Calculated properties

Q: What does r2SCAN+SOC give for the Mo4TaTi(0 1 0) surface (space group #65) (4.8 Å film)?
A: The workfunction is 3.6 eV.

Task: estimate the rVV10 result for a substitutional vanadium impurity at the Ti site in ordered Hf0.5Ti0.5Se2 (space group #10) (1 in 4).
Answer: substitution energy E_sub 1.6 eV

Q: What does PBEsol give for the P(i)⁰ defect in In8PAs3Sb4 (space group #160) (48-atom cell, from the pure elements)?
A: The defect formation energy is 1.8 eV.

Q: What does r2SCAN give for the V(Au)⁰ defect (site 1 of 3) in Au3Pt (space group #25) (32-atom cell, Pt-rich)?
A: The defect formation energy is 0.4 eV.

Task: estimate the PET-OMat-S (machine-learned potential) result for BiAu2Y2 (space group #127).
Answer: ΔHf -0.8 eV/atom

Task: estimate the sX-LDA result for the HgSr2AsSb(1 0 0) surface (space group #36) (9.2 Å film).
Answer: electron affinity (EA) 3.3 eV

Task: estimate the HSE06 result for the Pt(Ni) defect in Cu3Au-type InNi3 (1 in 24) (remark: doubtful: the cells may be in different spin or electronic states, so their differences needn't come from the stated change).
Answer: mean density of states in a window of roughly ±0.4 eV centred on EF 0.343 states/eV per atom, spin polarisation in the vicinity of the Fermi level -23.35 %, net spin magnetization integrated over the cell 11.94 Bohr magnetons and largest local magnetic moment (spin contribution) 0.762 Bohr magnetons

Q: What does GW (G0W0@r2SCAN) give for Zn3Cd3SSe5 (space group #156)?
A: The calculated max. energy gap near EF is 1.744 eV and the calculated energy of the lowest unoccupied state relative to the highest occupied state is 1.744 eV.

Task: estimate the PBEsol result for a sheet of W4MoS6Te4 (remark: doubtful).
Answer: ionization potential 4.9 eV

Task: estimate the BEEF-vdW result for Si substituting for As in Sc4AsTe3 (space group Cmmm) (1 in 4).
Answer: mean density of states in a window of roughly ±0.4 eV centred on EF 0.590 states/eV per atom

Q: What does r2SCAN+rVV10 give for the V(Sc)⁰ defect (next to 3 C) in Sc8C3N (space group #166) (24-atom cell, from the pure elements) (remark: doubtful: it includes the strain energy of another functional's geometry)?
A: The defect formation energy is 4.7 eV.

Task: estimate the r2SCAN result for the Ga(As) defect (4-fold site) in Co6BaAs4 (space group #139) (1 in 16).
Answer: unit-cell parameter a 3.796 Å, c-axis length 23.78 Å, mean distance between the dopant and its 4 nearest neighbours 2.320 Å and volume change per atom 0.125 %

Q: What does PBEsol give for SnCd4S5 (space group #139)?
A: The bulk modulus B0 is 77 GPa.

Q: What does PET-OMAD-S (machine-learned potential) give for the IrRuTaMg(1 1 0) surface (space group #216) (15.4 Å film)?
A: The surface energy γ is 2.3 J/m2.

Task: estimate the PBEsol+D3 result for the (11-20) surface of CsBrF6 (space group R-3m) (5.8 Å film).
Answer: ionization potential 7.9 eV

Task: estimate the AM05 result for the Au(Pt) defect in AlCu3Pt4 (space group #12) (1 in 16) (remark: doubtful: it includes the strain energy of another functional's geometry).
Answer: substitution energy E_sub 0.4 eV

Q: What does HSE06 give for the (110) surface of Ti4IrCu (space group P4/mmm) (6.4 Å film)?
A: The workfunction is 4.0 eV.

Q: What does SevenNet-0 (machine-learned potential) give for the (101) surface of Sc3CuAl2 (space group P4/mmm) (9.2 Å film)?
A: The surface energy γ is 1.4 J/m2.

Task: estimate the r2SCAN+SOC result for the V(Ta)⁰ defect (site 1 of 2) in W2Ta3N5 (space group #187) (40-atom cell, from the pure elements).
Answer: defect formation energy 1.4 eV

Task: estimate the AM05 result for the Zn2Ni3Zr(10-10) surface (space group #164) (10.8 Å film) (remark: doubtful: it includes the strain energy of another functional's geometry).
Answer: surface energy γ 2.5 J/m2

Q: What does HSE12 give for Pb4STeSe2 (space group #11) (remark: doubtful: it includes the strain energy of another functional's geometry)?
A: The alloy formation enthalpy from the R-3m parent compounds Pb4SSe3 and Pb4STe3 is 7.954 meV/atom.

Task: estimate the HSE06 result for the Zr(V) defect (12-fold site) in Mo3V3B4 (space group #5) (1 in 9) (remark: doubtful: it includes the strain energy of another functional's geometry).
Answer: substitution energy E_sub 1.9 eV

Task: estimate the HSEsol result for the Pd4As(0 0 1) surface (space group #114) (11.3 Å film).
Answer: calculated electronic band gap 0.0 eV

Q: What does r2SCAN+rVV10 give for the Si(C)⁰ defect in Zr4C2SiSn (space group #187) (32-atom cell)?
A: The mean density of states in a window of roughly ±0.4 eV centred on EF is 0.358 states/eV per atom.